Compound & Symmetry & System & Theory & Remark & Energy of the overall reaction per atom removed [eV] \\
\hline
fluorinated monoclinic HfO$_{2}$($\bar{1}$11) surface at a F coverage of 18.3 nm⁻² & - & reaction Hf* + 4 F* + 4 Sn(acac)2(g) → Hf vacancy + Hf(acac)4(g) + 4 SnF(acac)(g) at a top Hf atom (originally bonded to already come out onto the surface, 6.3 Å from its site, and has 6 F), in a rebuilt form of the surface, 1.31 nm² cell & RPBE//r²SCAN+rVV10 & r2SCAN+rVV10 missed its lab check on which materials etch; the surface has many rebuilt forms, and lower ones may exist; the surface is metastable, as it has a lower form & 0.66 \\
crystalline LaCl$_{3}$ & P63/m & etch reaction LaCl3(s) + 3 CH4(g) → La(CH3)3(g) + 3 HCl(g) & ωB97M-V//r²SCAN+rVV10 & only r2SCAN+rVV10 has a lab check's verdict & 12.16 \\
crystalline NiF$_{2}$ & P42/mnm & etch reaction NiF2(s) + 2 Hacac(g) → Ni(acac)2(g) + 2 HF(g) & HSE06-D3(BJ)//r²SCAN+rVV10 & only r2SCAN+rVV10 has a lab check's verdict; another spin state is close in energy & 1.74 \\
fluorinated beta-Ga$_{2}$O$_{3}$(010), 11.6 F/nm² & - & reaction Ga* + 3 F* + THF(g) → Ga vacancy + GaF3(THF)(g) at a top Ga atom (originally bonded to 3 F and 2 O), 1.37 nm² cell & r²SCAN+rVV10 & not checked against measurements; the surface is metastable, as it has a lower form & 3.44 \\